Simulation summary

clean TiN(100), C atom (bonded to 3 H and N; one of 10 alike) of intact adsorbed Ta(NMe2)5, coverage 0.86 per nm² | r²SCAN on r²SCAN+rVV10 geometries (remark: the hole is probably overscreened in this small cell) | Bader charge on C in the core-hole state, including the charge of the hole -0.79 e | ΔN_Bader of the adsorbate (core-hole state minus ground state, overestimates charge transfer) 0.63
5-layer stack of BN in Ab Bc Ca Ac Cb stacking, sites lettered from the bottom, anions in capitals | DFT (LDA) (remark: not checked against measurements) | lattice constant (fixed at the monolayer value) 2.489 Å | electrostatic potential offset between vacuum plateaus (top minus bottom) 449.7 mV | 2D sheet polarization normal to the plane (positive toward the top) 3.982 pC/m
monoclinic ordered Sc₀.₁₂₅Al₀.₈₇₅N (Cm), Cl at the N position, an ordered alloy, on the 2a site with 4 Al neighbours at a mean 1.94 Å, in the growth that favours it most, with chemical potentials relative to the elements of -2.82 eV for Cl and -3.05 eV for N | r²SCAN with HSE06 band edges + a polaron self-interaction correction (remark: the host itself is unstable; the chemical potentials are unsure; not converged with the cell's size; not checked against measurements) | charge-state +1 formation energy (E_F at the VB maximum) 1.08 eV
InGaZnO₄ (amorphous), Zn atom (bonded to 5 O; 2.71 Å from the defect) at interstitial H (charge -1; as H on metal; nearest metals Zn at 1.7 Å, Ga at 1.8 Å, Zn at 2.7 Å, Ga at 2.9 Å and Zn at 3.0 Å) | DFT-r2SCAN (remark: not checked against measurements; a learned potential made the glass; usually not the lowest form at this charge; without the cell's charged background, about 0.2 eV higher per unit of positive charge; with the core hole its sign may differ) | initial-state zinc 1s core-electron binding energy minus its mean value in the film without defects -0.15 eV | Zn 1s binding energy shift in the initial-state approximation, relative to the same atom without the defect 0.00 eV
gas-phase dissociative ionization e⁻ + ZnMe2(SMe2) → ZnMe2 + Me2S⁺ + 2 e⁻ | r²SCAN-D4//ωB97X-D3(BJ) (remark: not checked against measurements) | thermodynamic threshold (T = 0 K) 8.64 eV
orthorhombic YSi (Cmcm), 0.2 at.% excess Y | RPBE + dilute-defect thermodynamics (remark: the same calculation in r2SCAN missed its lab check on diffusion in compounds; a lower path may exist) | effective Arrhenius activation energy at 300 °C for vacancy-mechanism diffusion along [010] via V_Si, vacancy formation included 4.27 eV | effective Arrhenius activation energy at 300 °C for vacancy-mechanism diffusion along [010] via V_Y, vacancy formation included 6.04 eV | effective activation energy for diffusion along b via the Si antisite-vacancy pair at 300 °C (formation + migration) 10.70 eV | effective activation energy for diffusion along b via the Y antisite-vacancy pair at 300 °C (formation + migration) 3.79 eV | effective activation energy for divacancy-mediated diffusion along the b axis at 300 °C (formation + migration) 4.99 eV | sum of effective formation and migration energies for Si interstitial diffusion along b at 300 °C 5.80 eV
hexagonal PtLuAs (P6₃/mmc), r2SCAN structure | PBEsol + Boltzmann transport with a constant mean free path (remark: the same calculation in r2SCAN missed its lab check; so anisotropic that a polycrystal's value can lie far from the mean) | n_H(295 K) from the magnitude of the mean Hall coefficient 1.17 ×10²² cm⁻³ | Hall mobility at 295 K normalized to a 1 nm mean free path 1.96 cm² V⁻¹ s⁻¹
gas-phase dissociation nBuSH⁻ (in loosely held pieces) → nPr⁻ + CH2SH, parent molecule: 1-butanethiol | ωB97M-V//ωB97X-D3(BJ) (remark: not checked against measurements; the ion is at best metastable) | dissociation energy D_0 2.95 eV
a free-standing (100) film of 8 cation layers cut from tetragonal (P42/nmc) Hf0.5Zr0.5O2, indexed on a 3.6 × 3.6 × 5.2 Å cell, Hf and Zr in alternate planes, 2×1 cell, bare | one-shot HSE06 on r²SCAN+rVV10 orbitals and geometries (remark: not checked against measurements; it may have no barrier to the lower form; only metastable; the k-mesh can miss a band edge) | χ (from bulk CBM, face with higher E_vac) 3.20 eV | electron affinity E_vac − E_C (bulk E_C, lower of the two faces' vacuum levels) 1.70 eV
interface-adjacent O vacancy for o-Hf₀.₅Zr₀.₅O₂(100) on a-SiO₂, 5.8 Å into the amorphous SiO2 from interface 2, at a site bonded to 2 Si | HISS (remark: one site in one model; the same calculation in HSE06 missed its lab check) | position of the +2/0 level above the valence-band top of orthorhombic Hf₀.₅Zr₀.₅O₂ 1.65 eV
gaseous InH(NEtMe)⁻, anion of: (ethylmethylamido)hydridoindium | ωB97M-V//ωB97X-D3(BJ) | lowest-energy spin multiplicity 1
monoclinic HfO2 (P21/c), interstitial Hf, net spin 1 μB at charge +3 and 0 μB at charge +2 | HISS | mass-weighted displacement ΔQ between charge states +3 and +2 3.14 amu^½ Å | peak atomic displacement for the +3/+2 charge-state pair 0.16 Å
CH₃NHC* → CH₃NC* + H* step on the Ni-terminated δ-Ni₂Si(100) slab (axes b < a < c) | rev-vdW-DF2 (remark: this method missed its lab check) | transition-state energy relative to the adsorbed reactant 1.07 eV
*CH₂CO → *CHCO + *H over Ni(111) | optB88-vdW//rev-vdW-DF2 (remark: the same calculation in rev-vdW-DF2 missed its lab check) | transition-state energy relative to the adsorbed reactant 0.55 eV | transition-state energy relative to the gas-phase reactant -0.78 eV
the gas-phase reaction TaF4(NHMe) → TaHF4 + HN=CH2 | ωB97M-V//PBE0-D3(BJ) (remark: not checked against measurements) | ΔH_rxn at 298 K 229.4 kJ mol⁻¹ | Gibbs energy change on reaction at 298 K and 1 bar 182 kJ mol⁻¹ | Gibbs energy change on reaction at 500 K and 1 bar 149 kJ mol⁻¹ | Gibbs energy change on reaction at 700 K and 1 bar 117 kJ mol⁻¹
the gas-phase dissociation TaCl4(dmp)⁻ → TaCl4⁻ + dmp, dmp: 3-dimethylaminopropyl | ωB97M-V//ωB97X-D3(BJ) (remark: not checked against measurements; a ground state's spin is unsure) | dissociation energy D_0 3.37 eV
Pca2₁ ZrO₂ with 9.38% Mn on cation sites, compensated by vacancies on 4.69% of O sites, stress-free, one quasi-random Zr29Mn3O61 cell, single domain, axis 1 the long one and 3 along the polarization as counted from fluorite | DFT (LDA) (remark: not checked against measurements; a more distorted form of the stress-free polar phase is lower) | piezoelectric strain constant d33 -1.7 pm/V | piezoelectric strain constant d31 6.6 pm/V | piezoelectric strain constant d32 -3.9 pm/V | piezoelectric strain constant d15 5.8 pm/V | piezoelectric strain constant d24 19.7 pm/V | effective piezoelectric coefficient d33,f of a clamped film along c -1.29 pm/V
β-Si₃N₄, Mg at the Si position paired with a missing N atom, on the N site with 3 Si neighbours at a mean 1.73 Å, net spin 0 μB at charge +1 and 1 μB at charge 0 | HISS (remark: one charge is never the lowest (negative U); such values missed their lab check) | vertical emission energy for recombination of a conduction band electron with the defect in charge state +1 2.21 eV | Franck-Condon photoionization energy for electron release from charge 0 6.26 eV | classical (Franck-Condon) emission energy for radiative hole capture at charge 0 0.36 eV | vertical absorption energy for exciting a valence band electron to the defect at charge +1 4.42 eV
interstitial hydrogen impurity at a Σ5 [001](210) symmetric tilt boundary in NiAl (CsCl structure), 5.45 solute atoms per nm² | r²SCAN + Landauer transport (remark: this method missed its lab check on pure metals' clean boundaries; may not be converged) | increase in resistance-area product over the clean boundary 0.126 fΩ m² | specific resistance 0.943 fΩ m² | R̄ 49.0 % | Landauer–Büttiker conductance per unit area 0.5193 ×10¹⁵ S/m²
hydroxylated (101) surface of α-cristobalite SiO₂, 4.9 OH nm⁻², all single silanols, reaction O-SiMe2(NMe2)* + NH2 → O-SiMe(NMe2)(CH2)* + NH3 (hydrogen abstraction by a radical; following O-H* + SiMe2(NMe2)2 → O-SiMe2(NMe2)* + HNMe2; the grafted Si is bonded to one O of the surface), 1.63 nm² cell | transition-state theory on r²SCAN+rVV10 (remark: not checked against measurements; depends on whether the radical takes a hydrogen bond) | log k (base 10, s⁻¹) referenced to the adsorbed state, T = 300 °C 9.6
gaseous Cu(dmae), dmae: 2-dimethylaminoethoxo | PBE0-D3(BJ) | dipole moment μ 5.30 D | energy of the highest-lying occupied molecular orbital -5.18 eV | computed HOMO–LUMO gap 3.73 eV | zero-point vibrational energy 377.4 kJ mol⁻¹ | S°_298 379 J/(mol K) | harmonic frequency of the mode with the highest IR intensity 2889 1/cm
Pca2₁ ZrO₂ with 3.12% Mg on cation sites, compensated by vacancies on 1.56% of O sites, (001) film at 0% biaxial strain, one quasi-random Zr31MgO63 cell, uniform polarization reversal with the polar and spacer layers swapping roles | r²SCAN+rVV10 (remark: not checked against measurements) | ferroelectric switching barrier 40.7 meV per formula unit | reaction energy of polarization switching, E_final − E_initial, without dopant rearrangement 18.7 meV per formula unit | spontaneous polarization P_s (half the switched charge along c) 49.8 μC/cm2
gas-phase electron-impact dissociative ionization VOCl₃ + e⁻ → Cl⁺ + VOCl₂ + 2e⁻ | B2GP-PLYP-D3(BJ)//ωB97X-D3(BJ) (remark: not checked against measurements) | thermodynamic threshold (T = 0 K) 16.70 eV
the gas-phase dissociative electron attachment e⁻ + MoBr5 → MoBr4 + Br⁻ | B2GP-PLYP-D3(BJ)//ωB97X-D3(BJ) (remark: not checked against measurements) | thermodynamic threshold (T = 0 K) -1.68 eV